Simulation summary

Experiment gives Se (P3121) an electronic permittivity of 7.7 (trigonal, in the basal plane), a refractive index of 2.98 (at 488 nm, in the basal plane) and a size of the birefringence of 1.04 (trigonal). When t-Se is calculated with HSE, the optical dielectric constant is 9.25, the optical refractive index is 3.04, the Δn is 0.740, the R (below Eg) is 0.255 and the electronic polarizability volume is 4.70 Å³ per formula unit.

We ran HSE06 with spin–orbit coupling on holes in YSe2 (space group P2_1/c) and found that its thermopower at room temperature for a doping level of 1e+18 cm⁻³ is 544 μV/K, its thermopower at room temperature for a doping level of 1e+19 cm⁻³ is 346 μV/K, its thermopower at room temperature for a doping level of 1e+20 cm⁻³ is 152 μV/K and its thermopower at room temperature for a doping level of 1e+21 cm⁻³ is 20 μV/K.

We ran r²SCAN on double perovskite Sr2LaBiO6 (temperature: 300 K) and found that its percentage ratio of third-order to harmonic forces under classical thermal sampling is 17, its % of heat-carrying phonon scattering from 4ph processes is 16 and its off-diagonal contribution to lattice thermal conductivity in percent is 22.

When C3BiH9 (space group P-1) is calculated with r2SCAN+rVV10, the centroid of the C-projected phonon DOS is 589 cm^-1, the centroid of the Bi-projected phonon DOS is 71 cm^-1 and the centroid of the H-projected phonon DOS is 1543 cm^-1.

We ran r²SCAN on SrPdSn3 (space group I4mm) and found that its Fermi-surface rms of the electron group velocity is 0.79 ×10⁶ m/s, its Allen–Dynes logarithmically averaged phonon energy is 9.3 meV, its Allen–Dynes root-mean-square phonon frequency ω2 is 12 meV, its EPC constant λ × second moment of the phonon energy ⟨ω²⟩ is 61 meV², its phonon energy at 50% of the integrated e-ph coupling strength λ is 9.5 meV and its maximum phonon energy is 24 meV.

When LiLa2HO3 (space group Immm) is calculated with r²SCAN, the centroid of the Li-projected phonon DOS is 447 cm^-1, the centroid of the La-projected phonon DOS is 137 cm^-1, the centroid of the O-projected phonon DOS is 323 cm^-1 and the centroid of the H-projected phonon DOS is 1025 cm^-1.

When SrGa2Se2S2 (space group Cccm) is calculated with r2SCAN+rVV10, the wavenumber shift per unit pressure of the highest-lying mode is 6.1 cm-1/GPa, the Grüneisen parameter of the highest-frequency mode is 0.61, the minimum phonon Gruneisen parameter with a low-frequency cutoff of 50 cm-1 is -0.6 and the bulk modulus B is 38 GPa.

When Cs2NaAsO4 (space group P2_1/m) is calculated with r²SCAN, the frequency of the strongest IR mode is 772 cm^-1, the absolute infrared intensity of the most intense band is 534 km/mol, the total infrared intensity is 2779 km/mol and the highest LO frequency of the IR-active modes is 836 cm^-1.

We ran r2SCAN+U on Ni2FeSbO6 (space group R3) (remark: without LO-TO splitting) and found that its top zone-centre optical mode is 699 cm^-1.

When GaTaO4 (space group Pnc2) is calculated with r²SCAN, the O rms displacement from equilibrium along a, ⟨u_a²⟩^(1/2), at 298 K is 0.069 Å, the √⟨u_b²⟩ of O at 298 K is 0.072 Å and the u_rms of O along c at 298 K is 0.073 Å.

When the Si 2p core level of Mg2Si (space group Fm-3m) (reference: silicon, in space group 227) is calculated with r²SCAN, the binding energy relative to the valence band maximum is 97.93 eV, the core-level ΔEb is -0.86 eV, the initial-state CLS is -0.78 eV and the final-state screening contribution to the chemical shift is -0.08 eV.

We ran r2SCAN+rVV10 on Th3Bi4 (space group I-43d) (temperature: 300 K) and found that its percentage ratio of third-order to harmonic forces under classical thermal sampling is 15, its % of heat-carrying phonon scattering from 4ph processes is 6 and its off-diagonal contribution to lattice thermal conductivity in percent is 9.

When Zr3O3N2 (space group Cmcm) is calculated with r²SCAN, the fixed-lattice el-ph contribution to dE_g/dT at room temperature is -0.31 meV/K, the explicit (electron-phonon) part of the zero-point shift of Eg is -374 meV and the vibrational correction to the static bandgap at room temperature without lattice expansion is -415 meV.

When Mn3CrO8 (space group P6_3mc) is calculated with r2SCAN+U and HSE06 (remark: signs depend on the cell's orientation), the d15 coefficient is -9.9 pC/N, the d31 coefficient is 0.2 pC/N and the d33 coefficient is 0.7 pC/N.

When holes in Ca5MgSe6 (space group C2/m) is calculated with HSE06 with spin–orbit coupling, the thermopower at 600 K for a doping level of 1e+18 cm⁻³ is 577 μV/K, the thermopower at 600 K for a doping level of 1e+19 cm⁻³ is 380 μV/K, the thermopower at 600 K for a doping level of 1e+20 cm⁻³ is 192 μV/K and the thermopower at 600 K for a doping level of 1e+21 cm⁻³ is 67 μV/K.

When electrons in Y(SeO3)F (space group P21/m) is calculated with HSE06 with spin–orbit coupling, the thermopower at room temperature for a doping level of 1e+18 cm⁻³ is -588 μV/K, the thermopower at room temperature for a doping level of 1e+19 cm⁻³ is -390 μV/K, the thermopower at room temperature for a doping level of 1e+20 cm⁻³ is -200 μV/K and the thermopower at room temperature for a doping level of 1e+21 cm⁻³ is -62 μV/K.

We ran r2SCAN+U on Ni(VO)2(PO4)2 (space group P2_1/c) and found that its average self-force constant of Ni is 205 N/m, its average self-force constant of V is 492 N/m, its average self-force constant of P is 977 N/m and its average self-force constant of O is 338 N/m.

We ran HSE06 with spin–orbit coupling on Sc2S3 (space group C2/c) and found that its Seebeck coefficient along the most conductive principal axis at 900 K without doping is -353 μV/K, its intrinsic Seebeck coefficient along the second most conductive axis at 900 K is -596 μV/K and its Seebeck coefficient α without doping (third most conductive axis, T = 900 K) is -280 μV/K.

We ran r2SCAN+rVV10 on Sr3Bi2Te2S4 (space group R-3m) (temperature: 600 K) and found that its phonon frequency at which cumulative κ_lat reaches 50% of the total is 36 cm^-1 and its phonon frequency at which cumulative κ_lat reaches 90% of the total is 111 cm^-1.

We ran r2SCAN+U and HSE06 on CrVMoO7 (space group P-1) and found that its εs is 8.

When holes in β-BaZn2P2 is calculated with r2SCAN with spin–orbit coupling (remark: The undoped crystal's own electrons and holes change the coefficient by 10 μV/K or more up to 10¹⁸ per cm³ at 300 K, up to 10¹⁹ at 600 K and up to 10²⁰ at 900 K, and the second set's often at heavier doping and lower temperature too. Those values, of which some even have their sign reversed, hang on the gap, and on giving electrons and holes the same relaxation time. r2SCAN usually makes a gap too narrow. HSE06 gives these bands a gap of 0.53 eV), the peak τ-scaled power factor σS²/τ at room temperature under the constraint abs(S) ≥ 100 μV K⁻¹ is 3.3 ×10¹⁰ W/(m K² s).

When BaSrMgSb2 (space group Cmc2_1) is calculated with HSE06 with spin–orbit coupling, the a-axis electrical conductivity per relaxation time σ/τ of the undoped material at 600 K is 0.0012 ×10¹⁸ per Ω m s, the a-axis electrical conductivity per relaxation time σ/τ of the undoped material at 900 K is 0.038 ×10¹⁸ per Ω m s, the intrinsic σ/τ along b at 600 K is 0.00034 ×10¹⁸ per Ω m s, the intrinsic σ/τ along b at 900 K is 0.011 ×10¹⁸ per Ω m s, the undoped conductivity σ along lattice vector c divided by scattering time τ at 600 K is 0.00069 ×10¹⁸ per Ω m s and the undoped conductivity σ along lattice vector c divided by scattering time τ at 900 K is 0.019 ×10¹⁸ per Ω m s.

When K2VAs2 (space group Ibam) (temperature: 300 K) is calculated with r2SCAN+rVV10, the median vg (heat carriers, lowest-κ direction) is 1.2 km s⁻¹ and the median phonon lifetime (heat-carrying modes, minimum-κ direction) is 5.8 ps.

We ran r2SCAN+rVV10 on CdInSbS (space group R3m) (remark: without LO-TO splitting) and found that its top zone-centre optical mode is 272 cm^-1.